clean a-HfO2 surface, reaction [C6H5N]H* + Hf(NMe2)4 → [C6H5N]Hf(NMe2)3* + HNMe2 (Hf(NMe2)4 = tetrakis(dimethylamido)hafnium) at a full inhibitor layer of aniline (bound by aniline → C6H6N* + H*; 1.7 per nm²), less one molecule per cell,, 10 Pa gas pressure, 1.19 nm² cell
functional: transition-state theory on r²SCAN+rVV10
remark: not checked against measurements; one patch of a glass that a learned potential made; the reference layer relaxed to a lower form; with estimated vibrations
common logarithm of the net per-site reaction rate in s⁻¹ at 150 °C, competition from other reactions ignored: -2.3
common logarithm of the net per-site reaction rate in s⁻¹ at 250 °C, competition from other reactions ignored: 0.6
common logarithm of the net per-site reaction rate in s⁻¹ at 350 °C, competition from other reactions ignored: 2.6